At the DFT (LDA) level, vanadium(IV) telluride (VTe2) (P-3m1) shows a net magnetic moment of 0.00 μB/atom.

At the PET-OMAD-S+D3(BJ) (machine-learned potential) level, SnHfO3 (R3m) shows a bulk modulus of 129 GPa.

According to hybrid DFT (HSE06), CaLiScIn (F-43m) (in the CaMgScIn lattice) has a calculated band gap of 0.00 eV.

At the hybrid DFT (HSE06) level, Ba3LaO4 (C2/m) (-1.5% (001) biaxial strain) shows a volume of 19.4 Å³/atom.

At the DFT (PBEsol) level, NiGe (P63/mmc) (on the lattice of NiSn) shows a net magnetic moment of 0.00 μB/atom.

At the DFT (PBEsol) level, D019 WCo3 (P63/mmc) (+3% biaxial strain in the (10-10) plane, other dimensions held) shows a lowest optical phonon at the zone centre (negative if imaginary) of 94.22 cm⁻¹.

According to DFT (LDA), BaIn2S2Se2 (Cccm) has a mean electron effective mass of 0.24 m_e.

According to DFT (r2SCAN), Mo4Pd (Fmmm) has a lowest optical phonon at the zone centre (negative if imaginary) of -69.03 cm⁻¹.

According to r²SCAN+rVV10, In2Sc2Ni (Fmmm) (remark: doubtful: the k-mesh, or the interpolation on it, may be too coarse) has a volume of 20.0 Å³/atom.

At the DFT (PBEsol) level, La2Mn2O3Te2 (Immm) shows a bulk modulus of 70 GPa.

At the DFT (r2SCAN) level, K2TiTaO6 (Fm-3m) shows a density of states within about 0.2 eV of the Fermi level of 0.468 states/eV per atom.

At the r²SCAN+D3(BJ) level, zirconium(IV) selenide (ZrSe2) (R3m) (in the MoSe2 lattice) shows a mean distance to the nearest neighbour of 2.612 Å and a mean distance from the Zr site to its 6 nearest neighbours of 2.614 Å.

According to SOGGA, Ti4Cu (I4/m) has a density of states within about 0.2 eV of the Fermi level of 1.479 states/eV per atom.

At the DFT (PBEsol) level, Ba2SrW2O9 (R-3m) shows a mean electronic relative permittivity of 4.937, a long-wavelength refractive index (mean over directions) of 2.222 and a birefringence (extraordinary less ordinary index) of -0.139.

At the hybrid DFT (HSE06) level, NbCo2Cu (Fm-3m) (-1.5% (001) biaxial strain) shows a calculated band gap of 0.00 eV.

According to RPA@r²SCAN, Sc2InTe2S2 (C2/m) (remark: doubtful: it includes the strain energy of another functional's geometry) has a formation energy of -1.34 eV/atom.

At the mBEEF level, Sc2HfRu3Si3 (Amm2) shows a density of states within about 0.2 eV of the Fermi level of 0.330 states/eV per atom.

At the hybrid DFT (HSE06) level, CrSn4 (Im-3m) shows a density of states within about 0.2 eV of the Fermi level of 0.400 states/eV per atom, a spin polarisation near the Fermi level of 39.76 %, a shear modulus (Hill average) of 27.25 GPa, a Young's modulus (Hill average) of 69.27 GPa, an elastic constant C11 of 87.80 GPa and an elastic constant C12 of 31.68 GPa.

At the SevenNet-0 (machine-learned potential) level, Y10ZnIn (I4/mmm) shows a bulk modulus of 44 GPa.

According to optB88-vdW, PtNiTe4 (C2/m) has a volume of 25.8 Å³/atom.

According to PET-MAD-S 1.6 (machine-learned potential), Ta2MoIr (Fm-3m) has a formation energy of -0.44 eV/atom.

At the rev-vdW-DF2 level, AuAlS2 (P4_2/m) shows a formation energy of -0.73 eV/atom.

At the hybrid DFT (HSE06) level, CaGeP2 (I-42d) shows a calculated smallest direct gap of 2.352 eV.

At the DFT (r2SCAN) level, TiTaC (R3m) shows a density of states within about 0.2 eV of the Fermi level of 0.644 states/eV per atom, a mean Fermi velocity of 3.798 10⁵ m/s, a Drude plasma energy (mean over directions) of 4.649 eV, a Drude plasma energy (in the basal plane) of 4.325 eV, a Drude plasma energy (along c) of 5.236 eV and a resistivity times mean free path, ρλ (mean over directions) of 10.01 10⁻¹⁶ Ω m².